Simulation summary

When gaseous SiF4(thf) (name: tetrafluoro(tetrahydrofuran)silicon) is calculated with ωB97M-V//ωB97X-D3(BJ) (remark: the ion is at best metastable), the Si 3s component of the MO hosting the attached electron after dissociation of the anion is 36 %, the Si 3p component of the MO hosting the attached electron after dissociation of the anion is 30 %, the F 2p component of the MO hosting the attached electron after dissociation of the anion is 22 %, the portion of the attached electron's MO in the fragmented anion not spanned by the occupied free-atom shells is 10 % and the rms radius of the added electron's orbital after fragmentation of the anion is 1.7 Å.